Compound	Symmetry	Theory	Powder d [pm/V]	Largest d with pump and harmonic polarised alike [pm/V]	Miller ratio [pm/V]
Al4CON2	I-42m	r2SCAN	0.40	0.55	0.008